The (001) surface plane of MnFeSb (manganese iron antimonide) (P4/nmm) was studied in RPBE, where its RPBE-calculated hydrogen adsorption energy ΔE_H* equals 0.40 eV, its DFT-RPBE CO adsorption energy equals -0.68 eV and its relative adsorption energy E_ad(H) − E_ad(CO) at the RPBE level equals 1.09 eV.
Within r²SCAN, AuZr3N2 (P4/nmm) is found to have a density of 9.42 g/cm³, an E_hull (compound itself excluded from the hull) of 62 meV per atom, a cohesive energy per atom of 6.48 eV atom⁻¹ and a D(E_F) of 0.32 per eV per atom.
Na4Y3InO8 (C2) was studied in r²SCAN, where its ΔE_f equals -2.74 eV atom⁻¹.
potassium dihydrogen orthovanadate (Fdd2) was studied in HSE, where its computed energy band gap equals 5.40 eV.
Within r2SCAN+rVV10, NaRu2As2 (I4/mmm) is found to have a net magnetic moment μ of 0.00 μB per atom.
The (211) surface of LiPdTe (F-43m) was studied in r2SCAN+rVV10, where its surface energy equals 0.86 J m-2.
Within r²SCAN, ordered Cs0.8Rb0.2F (I4/m) is found to have a mean atomic volume of 26.2 Å³/atom.
Ba3AlN3 (barium aluminum nitride) (P6_3/m) was studied in r²SCAN, where its ΔE_f equals -0.87 eV atom⁻¹.
Within r2SCAN+rVV10, half-Heusler ThNiSn is found to have a ΔE_f of -0.73 eV atom⁻¹.
Within r²SCAN, CsTaNbSe4 (Pmm2) is found to have a computed energy band gap of 0.00 eV.
BaV2As2 (barium vanadium arsenide) (I4/mmm) was studied in GGA-PBEsol, where its mean atomic volume equals 20.4 Å³/atom.
Within VASP (PBE), CN adsorbed on the Si-terminated 3C-SiC(111) surface (remark: counted from the hydrogen-terminated face) is found to have a surface stress increment of -3.24 N/m.
Within r2SCAN+rVV10, harmonic, ThN2H2 (P2_1/m) is found to have a lowest optical phonon frequency ω_opt(Γ) in r2SCAN (< 0 if imaginary) of 44 cm^-1, an ω_max(Γ) (r2SCAN, no LO-TO splitting) of 3386 cm^-1, an ω_min at cell-doubling q-points (r2SCAN, negative if imaginary) of 41 cm^-1, a r2SCAN most negative phonon frequency (0 if no imaginary modes) of 0 cm^-1, a highest r2SCAN phonon frequency of 3386 cm^-1 and a ⟨ω_ph⟩ (r2SCAN) of 789 cm^-1.
The (001) surface of α-ZrNI (Pmmn) was studied in band alignment in G0W0 (on r2SCAN's bands), where its G₀W₀ ionisation potential (IP) equals 7.14 eV and its G0W0 electron affinity of the most stable surface equals 4.33 eV.
Within r²SCAN, the (11-20) surface of Ra2Pt2H (P-6m2) is found to have a surface energy of 0.55 J m-2.
K2Te2S (Cc) was studied in r²SCAN, where its ΔE_f equals -0.89 eV atom⁻¹.